Computed values

AlN (aluminum nitride) (P6₃mc), wurtzite, uniaxial tension along [0001], all other stress components relaxed by HSE06 on r²SCAN geometries (remark: on a coarse k-mesh that may miss the band edges) => band gap (at r2SCAN's highest stress) 3.74 eV
(031) twin boundary of monoclinic HfO₂ by HSE06 hybrid DFT (remark: from thin grains and few k-points, so it can be tenths of an eV off) => calculated band gap 5.08 eV, highest occupied level relative to the bulk valence band maximum 0.20 eV, lowest empty level relative to the bulk conduction band minimum -0.42 eV
InP (indium phosphide) (F4̄3m), under hydrostatic tension by HSE06 on r²SCAN geometries (remark: on a coarse k-mesh that may miss the band edges) => band gap (at r2SCAN's highest stress) 0.00 eV
the Σ3 (771)/(113)[1-10] asymmetric tilt grain boundary in diamond-cubic Si by r2SCAN meta-GGA (remark: from thin grains and few k-points, so it can be tenths of an eV off; the two grains' band edges are offset, which narrows the gap) => calculated band gap 0.60 eV
GaAs (gallium arsenide) (F4̄3m), periodically ordered alloy containing 1 Y_Ga per 8 Ga lattice sites, F4̄3m Ga₇YAs₈ cell, zero net charge, [111] tensile loading, transverse and shear stresses relaxed by HSE06 on r²SCAN geometries (remark: on a coarse k-mesh that may miss the band edges) => band gap (from the highest filled to the lowest empty level, so zero if the guest adds carriers, at r2SCAN's highest stress) 0.41 eV
Σ3 [11̄0] asymmetric tilt grain boundary joining the (110) and (114) planes in rocksalt MgO by HSE06 hybrid DFT (remark: from thin grains and few k-points, so it can be tenths of an eV off; the two grains' band edges are offset, which narrows the gap) => calculated band gap 4.36 eV, highest occupied level relative to the bulk valence band maximum 0.60 eV, lowest empty level relative to the bulk conduction band minimum -1.27 eV
Ge (germanium) (Fd3̄m), [210] tensile deformation with full transverse and shear relaxation by HSE06 on r²SCAN geometries (remark: on a coarse k-mesh that may miss the band edges) => band gap (at r2SCAN's highest stress) 0.00 eV
C (diamond cubic) Σ17[11̄0](223) STGB by HSE06 hybrid DFT (remark: from thin grains and few k-points, so it can be tenths of an eV off; a lower structure may exist) => calculated band gap 5.25 eV, highest occupied level relative to the bulk valence band maximum -0.27 eV, lowest empty level relative to the bulk conduction band minimum -0.38 eV
(212) twin boundary in rutile SnO2 by DFT (PBEsol) (remark: from thin grains and few k-points, so it can be tenths of an eV off; the two grains' band edges are offset, which narrows the gap) => calculated band gap 0.84 eV